* gas-phase dissociation SiH2(OMe2) → SiH(OMe2) + H: r2SCAN-D4//ωB97X-D3(BJ) (remark: not checked against measurements) bond dissociation energy at 0 K 3.17 eV
* Ru2Al3 in I4/mmm, Os2Al3-type crystal, [100] tensile test, cell otherwise free to relax: RPBE (remark: not checked against measurements) engineering tensile strain at the peak stress 11.9 %
* reduced-density amorphous InGaZnO4 (ρ = 5.24 g cm⁻³), O atom (bonded to 2 In and 2 Zn; 3.93 Å from the defect) at an O vacancy holding one H (charge +1; as H on metal; the missing O was bonded to 1 In, 2 Ga and 1 Zn; nearest metals Ga at 2.0 Å, Ga at 2.0 Å, Zn at 2.1 Å, In at 2.4 Å and Zn at 3.7 Å): DFT (r2SCAN) (remark: such values missed their lab check; a learned potential made the glass; the structure isn't a minimum in HSE06) quadrupole coupling C_Q of ¹⁷O 2.37 MHz, field-gradient asymmetry η 0.74
* free-standing (101) slab of polar orthorhombic (Pca21) ZrO2 with 8 cation layers, c as polar axis, F⁻ bound to the positive polar surface and F on O sites of the negative one, areal density 1 per 37 Å² each: r2SCAN+rVV10 (remark: not checked against measurements) change from the bulk in the spacing between cation layers 1 and 2 (counted from the polarization's positive face) -8.5 %, change from the bulk in the spacing between cation layers 2 and 3 (counted from the polarization's positive face) 0.4 %, change from the bulk in the spacing between cation layers 3 and 4 (counted from the polarization's positive face) 0.1 %, change from the bulk in the spacing between cation layers 4 and 5 (counted from the polarization's positive face) 0.4 %, change from the bulk in the spacing between cation layers 5 and 6 (counted from the polarization's positive face) -2.0 %, change from the bulk in the spacing between cation layers 6 and 7 (counted from the polarization's positive face) 5.7 %
* fluorinated α-Al2O3(0001) with 15.3×10¹⁴ bridging F/cm², after adsorbing 4.4×10¹⁴ HF/cm², removal of one surface atom as H2O(g), 1.37 nm² surface cell: r2SCAN+rVV10 (remark: not checked against measurements; a rebuilt layer, which a real surface needn't reach; an upper bound) removal energy (at the easiest site found, with any ligands taken from the surface) 1.25 eV
* pristine RuAl (110) facet, surface Ru atom (bonded to 6 Al and 4 Ru, and to O of the adsorbate; level with the adsorbate-free surface's top heavy atom) beside intact adsorbed acetic acid, adsorbate coverage of 1.00 per nm²: RPBE ΔSCF on r2SCAN+rVV10 geometries (remark: its lab check passed, but had no case like this; its calibration, in a metal, may not carry over) core-level Ru 3d5/2 binding energy (from the Fermi level, calibrated to one measured line) 278.68 eV
* an antiparallel bilayer of H-WTe2 on H-MoTe2 in AbA BaB stacking, sites lettered from the bottom, anions in capitals, strained to a common lattice: optB86b-vdW (remark: not checked against measurements; sensitive to the choice of valence shells) interlayer spacing between the facing atomic planes 3.407 Å
* aqueous cleavage of the Si-N bond of Si(NH2)2(OH)-NHSiH3 (a cluster model of silicon nitride) by NH2OH (by its O), explicit solvation by 3 further H2O, 1 mol dm⁻³ etchant, by an associative mechanism: ωB97M-V/SMD//B3LYP-D4 (remark: this method missed its lab check) Gibbs energy of the fourth transition state relative to the separated reactants (Si-N breaks, 25 °C) 38.1 kJ/mol, Gibbs energy of the product complex relative to the separated reactants (25 °C) -25.9 kJ/mol